Simulation summary

formula & symmetry & method & energy to promote an f electron to empty band states (Hubbard-I limit) [eV] \\
\hline
Ce5Fe2B6 & R-3m & GGA-PBEsol & 1.3 \\
Al$_8$SmSr & P4/mmm, #123 & GGA-PBEsol & 5.9 \\